MACE-MPA-0 (machine-learned potential) predicts that neutral Al on the Ge site (AlGe) in trigonal EuAl2Ge2 [P-3m1, #164] (30-atom supercell, referenced to the pure elements) has an E_form of 1.0 eV.

r²SCAN predicts that a neutral Mg monovacancy (VMg) (site 3 of 3) in orthorhombic ordered Li2MgSi0.5Ge0.5 [Cmm2, #35] (32-atom supercell, referenced to the pure elements) (remark: doubtful) has an E_form of 0.4 eV.

vdW-DF2 gives a neutral Al monovacancy (VAl) (site 1 of 7) in monoclinic Al7P4As3 [Cm, #8] (42-atom supercell, referenced to the pure elements) (remark: doubtful: it includes the strain energy of another functional's geometry) an E_form of 4.4 eV.

optPBE-vdW predicts that a neutral Mo monovacancy (VMo) in orthorhombic Ti3MoSi4 [Pmmm, #47] (32-atom supercell, referenced to the pure elements) (remark: doubtful: it includes the strain energy of another functional's geometry) has an E_form of 0.7 eV.